[r²SCAN] Cd2BeO3 in Cmc21, orthorhombic: effective longitudinal optical phonon frequency = 62 meV